Calculated properties

[HSE06] 4H-SiC (space group #186), N_C–S_C pair, 4H polytype, charge 0, spin 1/2, on the hexagonal site of C and the quasi-cubic site of C, about Cs symmetry, nucleus: S with 4 Si at 2.15 to 2.46 Å, part of the defect, 2.33 Å from the atom with the most spin (remark: probably depends on the cell's size; the isotropic part lacks core polarization): isotropic ³³S hyperfine constant = 35.1 MHz, ³³S axial hyperfine coupling constant b (where A∥ = a + 2b) = 1.73 MHz
[DD-PBE0 on HSE06 geometries] wurtzite ZnO (space group #186), Cu_Zn–S_O pair, charge +2, spin 1/2, about C1 symmetry, nucleus: S with 1 O at 1.65 Å, 1 Cu at 2.18 Å and 2 Zn at 2.38 to 2.41 Å, part of the defect, 2.18 Å from the atom with the most spin (remark: the isotropic part lacks core polarization): isotropic ³³S hyperfine constant = 41.5 MHz, ³³S axial hyperfine coupling constant b (where A∥ = a + 2b) = 22.9 MHz
[DD-PBE0 on HSE06 geometries] zinc-blende GaAs (space group F-43m), S on As's site next to a vacancy of Ga, charge 0, spin 1, about Cs symmetry, nucleus: S with 3 Ga at 2.37 Å, part of the defect, 4.01 Å from the atom with the most spin (remark: the ground state is unsure; the isotropic part lacks core polarization): isotropic ³³S hyperfine constant = -0.32 MHz, ³³S axial hyperfine coupling constant b (where A∥ = a + 2b) = -0.27 MHz
[PBEsol on HSE06 geometries] alpha-quartz SiO2 (space group P3221), B on Si's site next to S on O's site, charge +2, spin 1/2, about C1 symmetry, nucleus: S with 1 O at 1.58 Å and 1 Si at 2.36 Å, part of the defect and with the most spin (remark: the isotropic part lacks core polarization): isotropic ³³S hyperfine constant = 20.7 MHz, ³³S axial hyperfine coupling constant b (where A∥ = a + 2b) = 73.2 MHz